Simulation summary

CdSnI2Br2 (C2/m); rev-vdW-DF2; average bond length from Br to its 3 closest atoms: 2.917 Å; average bond length from I to its 3 closest atoms: 3.105 Å
monoclinic CdSnBr₄ (#12); rev-vdW-DF2; average bond length from Br to its 3 closest atoms: 2.910 Å